At the LDA level, TiCoCuAg [P4mm] shows a calculated energy gap of 0.00 eV.
At the LDA level, Ti2IrCu [P21/m] shows a calculated energy gap of 0.00 eV.
According to vdW-DF-C09, BiNb2AsS4 [P-3m1] has a calculated energy gap of 0.00 eV.
In the lab, SiC (F-43m) shows a band gap of 2.36 eV (3C, 298 K). At the RPBE+D3 level, 3C-SiC [No. 216] shows a calculated energy gap of 1.38 eV.
According to HSE06@PBE, LaYO3 [P3m1] (+0.75% biaxial strain in the (10-10) plane) has a calculated energy gap of 5.86 eV.
At the rev-vdW-DF2 level, monoclinic ordered Hf<sub>0.75</sub>Zr<sub>0.25</sub>S<sub>2</sub> [No. 12] (+3% uniaxial strain along [001], other dimensions held) shows a calculated energy gap of 0.85 eV.
At the AM05 level, Pb3SSe2 [C2/m] (+2.4% biaxial strain in the (001) plane) shows a calculated energy gap of 0.16 eV.
Experimentally, AgInS2 (phase not stated) has a band gap of 1.95 eV. According to PBEsol, orthorhombic AgInS<sub>2</sub> [No. 39] has a calculated energy gap of 0.00 eV.
At the WC level, cubic ordered Ba<sub>0.5</sub>Ca<sub>0.5</sub>NbO<sub>3</sub> [No. 225] shows a calculated energy gap of 0.00 eV.
In the lab, Sb (amorphous) shows a band gap of 0.1 eV. According to PBEsol, gray antimony (Sb) has a calculated energy gap of 0.00 eV.
At the PBEsol level, rhombohedral Zn<sub>2</sub>HfSiO<sub>6</sub> [No. 146] shows a calculated energy gap of 3.48 eV.
According to r2SCAN+rVV10, cubic ordered Mo<sub>0.875</sub>W<sub>0.125</sub> [No. 229] (-3% uniaxial strain along [001]) has a calculated energy gap of 0.00 eV.